Calculated properties

r2SCAN+rVV10//rev-vdW-DF2 run on the reaction Al(CH3)3I* → Al(CH3)2I* + CH3* on Cu(111) (remark: this method puts whole depositions too far uphill; an adsorbate has partly split) finished: surface reaction energy ΔE, each adsorbate in its own cell = -0.54 eV
PBE0-D3(BJ)//ωB97X-D3(BJ) run on WH2F3 + F⁺ + 2e⁻ channel in the electron ionization of gas-phase WH2F4 (remark: not checked against measurements) finished: thermodynamic energy threshold E_thr at 0 K = 22.21 eV
r2SCAN run on low-density amorphous InGaZnO4 (5.24 g/cm³), O atom (bonded to 2 Ga and 1 Zn; 3.78 Å from the defect) at interstitial H (charge -1; as a hydroxyl; nearest metals Ga at 2.5 Å, In at 2.6 Å, In at 2.9 Å, Ga at 2.9 Å and In at 3.0 Å) (remark: not checked against measurements; a learned potential made the glass; metals trap two of the electrons, and in HSE06 such forms are almost never as stable as charge +1; includes a lasting rearrangement of the glass; without the cell's charged background, about 0.2 eV higher per unit of positive charge; with the core hole its sign may differ) finished: O 1s binding energy shift in the initial-state approximation, relative to the O mean in the pristine film = 0.08 eV, initial-state oxygen 1s core-electron binding energy minus that of the same atom without the defect = 0.15 eV
DD-PBE0 on HSE06 geometries run on OZn, N-vacancy pair (N(O)–Va(O)), charge +2, spin 1/2, about Cs symmetry, nucleus: N with 4 Zn at 1.88 to 2.07 Å, part of the defect and with the most spin finished: isotropic hyperfine parameter A_iso of ¹⁴N = 19.7 MHz, axial part b of the ¹⁴N hyperfine interaction (A∥ = a_iso + 2b) = 31.6 MHz, ¹⁴N NQCC = 5.13 MHz, net spin within the atom's Voronoi cell = 0.684 electrons
HSE06 ΔSCF on r2SCAN+rVV10 geometries run on gaseous pentakis(dimethylamido)tantalum (Ta(NMe2)5), C atom (bonded to 3 H and N; one of 10 alike), isolated molecule (remark: its lab check passed, but lacked some of these elements) finished: C 1s binding energy (referenced to the vacuum level, calibrated to one measured line) = 290.66 eV, C 1s core-level shift with respect to C bound to 4 H atoms in gaseous CH4 = -0.18 eV
ωB97M-V//ωB97X-D3(BJ) run on the gas-phase dissociative ionization e⁻ + PdI2 → PdI⁺ + I + 2 e⁻ (remark: not checked against measurements; unsure, as CCSD(T) disagrees; includes a large, rough spin-orbit shift; a ground state's spin is unsure) finished: thermodynamic energy threshold E_thr at 0 K = 9.97 eV
PBEsol run on Cl-for-Si substitution at the (103)[010] symmetric tilt grain boundary in WSi2 with the C11b structure, Γ = 1/1.00 atoms/nm² (remark: not checked against measurements) finished: Rice-Wang ΔW_sep per solute, most favorable free-surface site on either side of the fracture (< 0 embrittling) = -3.97 eV
RPBE//rev-vdW-DF2 run on atomic H adsorbed on Mo(110) precovered with 11.4 O per nm², 1.75 nm² cell (remark: the same calculation in rev-vdW-DF2 missed its lab check on clean surfaces; the layer has a lower arrangement that the search missed; the clean surface's cell may differ in width) finished: adsorption energy relative to that on the clean surface (positive = destabilized) = 0.33 eV
PBEsol + Boltzmann transport with a constant mean free path run on InPbRh3S2 (space group R-3m), cell and coordinates from the r²SCAN meta-GGA (remark: the same calculation in r2SCAN missed its lab check; a component's sign depends on the scattering that is assumed; so anisotropic that a polycrystal's value can lie far from the mean) finished: ordinary R_H at 295 K (H ∥ a, low-field limit, negative if electron-like) = 21.1 ×10⁻¹⁰ m³/C, low-field ordinary Hall coeff. (295 K, B ∥ c, n-type negative) = -15.8 ×10⁻¹⁰ m³/C, direction-averaged ordinary low-field Hall coefficient R_H at 295 K (negative for electrons) = 8.83 ×10⁻¹⁰ m³/C
transition-state theory on rev-vdW-DF2//r2SCAN+rVV10 run on amorphous Al2O3 with 7.2 OH/nm², reaction O-H* + Mo(MeCp)(CO)2(NO) → O-Mo(CO)2(NO)* + MeCpH (Mo(MeCp)(CO)2(NO) = dicarbonyl(methylcyclopentadienyl)(nitrosyl)molybdenum) at a full inhibitor layer of bis(dimethylamino)dimethylsilane (bound by SiMe2(NMe2)2 + H* → SiC4H12N* + C2H7N; 1.8 per nm²), less one molecule per cell,, 10 Pa gas pressure, 1.11 nm² cell (remark: not checked against measurements; one patch of a glass that a learned potential made; the slab has a lower form; with estimated vibrations) finished: decadic logarithm of the rate coefficient in s⁻¹ for reaction out of the adsorbed state at 250 °C = -1.1
ωB97X-D3(BJ) run on transition state for conversion of Rh(CH2CHCH2)(CO)2 and CH3OH into Rh(CH3O)(CO)2 and CH3CHCH2 by homogeneous vapor-phase protonolysis, on the singlet surface finished: interatomic distance R(Rh-C) of the cleaving bond = 2.26 angstrom, breaking-bond Rh-C MBO = 0.65, interatomic distance R(H-O) of the cleaving bond = 1.26 angstrom, breaking-bond H-O MBO = 0.36, r(Rh–O) for the bond being formed = 2.03 angstrom, BO_Mayer(Rh–O) of the forming bond = 0.37
ωB97M(2)//PBE0-D3(BJ) run on gas-phase reaction SiMeCl3 + HF → SiMeFCl2 + HCl (remark: not checked against measurements; the barrier from the reactants' complex may be much higher) finished: one-step activation enthalpy at 298 K relative to the separated reactants = 122.3 kJ mol⁻¹
optB88-vdW//rev-vdW-DF2 run on layer of adsorbed NH on Si-terminated C49 TiSi2(021) (lattice parameters a < c < b), simulation cell of 1.36 nm² in the surface plane (remark: not checked against measurements) finished: average formation energy per adsorbate at a coverage of 0.7 nm⁻², relative to gas-phase NH3 and H2 = -0.94 eV, average formation energy per adsorbate at a coverage of 2.2 nm⁻², relative to gas-phase NH3 and H2 = -0.87 eV, average formation energy per adsorbate at a coverage of 3.7 nm⁻², relative to gas-phase NH3 and H2 = -0.82 eV, average formation energy per adsorbate at a coverage of 5.9 nm⁻², relative to gas-phase NH3 and H2 = -0.75 eV, average formation energy per adsorbate at a coverage of 7.4 nm⁻², relative to gas-phase NH3 and H2 = -0.67 eV
HSE06 ΔSCF on r2SCAN+rVV10 geometries run on clean GaN(10-10) surface, surface Ga atom (bonded to 3 N, and to F of the adsorbate; level with the adsorbate-free surface's top heavy atom) beside reacted HF (split into F (on Ga) and H (on N)), θ = 1.01 nm⁻² (remark: its lab check passed, but had no case like this; other products may be lower) finished: E_B(Ga 2p3/2) − E_B(substrate Ga 2p3/2) = 0.45 eV
PBEsol run on rock salt GaN with Dy on 33.3% of the cation sites, stress-free, one quasi-random Ga32Dy16N48 cell (remark: not checked against measurements) finished: a-axis lattice constant = 4.558 angstrom
rev-vdW-DF2 run on I_Si in NiSi(111) (Ni/Si-terminated, site depth 2.5 Å), indices refer to a cell with b < a < c (remark: this method missed its lab check on pure metals) finished: I_Si defect formation energy with chemical potentials fixed by gas-phase HI minus ½ H2 for I and the elemental solid for Si = 3.04 eV, segregation energy relative to the equivalent site 4.9 Å below the surface (negative if this site is favored) = -0.22 eV